Computed values

Crystal, System, Theory, Remark, Adsorption energy before reaction (negative if bound) [eV], Reaction energy with both reactants and products at infinite separation [eV], "ΔE_rxn from the separated reactants to the adsorbed products, prior to desorption [eV]"
H-covered 2×2 GaP(001) surface, "reaction Ga(C2H5)3(g) + H* → Ga(C2H5)2* + C2H6(g) (exchange with a surface group; the molecule's C atom bonds to the surface group's H atom, and the rest of the molecule stays on the surface) at a surface P atom, one H per dimer, 1.18 nm² cell", rev-vdW-DF2//r2SCAN+rVV10, not checked against measurements, -1.07, -1.49, -1.40